Calculated properties

According to GFN1-xTB (tight binding), 2H-WSe2 in P63/mmc (+1.5% shear strain between [1-100] and [0001]) (remark: doubtful) has an electron effective mass m* of 0.56 mₑ.
Experiment gives MgF2 (P42/mnm) a density of 3.18 g/cm³ (Irtran 1). According to PBE, fluorite magnesium difluoride in Fm3̄m, cubic has a lattice parameter a of 4.985 Å, a mass density of 3.341 g/cm³, a mean nearest-neighbour (NN) spacing of 2.158 Å, a shortest F–neighbor distance in the first coordination shell of 2.158 Å and a maximum first-shell bond length around fluorine of 2.158 Å.
According to PBEsol, HfCoPt2Si4 in Pm has a mass density of 10.66 g/cm³, a mean nearest-neighbour (NN) spacing of 2.369 Å, a lattice parameter a of 5.523 Å, a b of 3.676 Å, a lattice parameter c of 5.778 Å and a β angle of the conventional unit cell of 100.7 degrees.
According to PBE, Ga₂NAs in R3m, rhombohedral has a mass density of 5.438 g/cm³, a mean nearest-neighbour (NN) spacing of 2.117 Å, a lattice parameter a of 3.634 Å, a lattice parameter c of 18.30 Å and a mean bond length between the N site and its 4 nearest neighbours of 2.115 Å.
At the PBEsol+D3(BJ) level, InHF₂ in P4/mmm, tetragonal ((001) plane strained biaxially by -0.8%) shows a direction-averaged hole mass m_h (harmonic mean) of 0.559 mₑ, an energy difference ΔE with respect to the unstrained lattice of 2.120 meV/atom and a mean in-plane stress σ_∥ (positive = tensile) of -2.179 GPa.
At the LDA level, an atomically thin sheet of ZrAsBr shows a computed E_gap of 1.71 eV.
At the PBE level, Hf2Ni3Si4 in Cmce (+3% biaxial strain in the (001) plane) shows a density of states within about 0.4 eV of the Fermi energy of 0.433 states/eV per atom, an energy difference ΔE with respect to the unstrained lattice of 22.32 meV/atom and a mean in-plane stress σ_∥ (positive = tensile) of 8.342 GPa.
According to LDA+U, Sr₂ZrTiO₆ in Amm2, orthorhombic has an electron effective mass m* of 0.73 mₑ.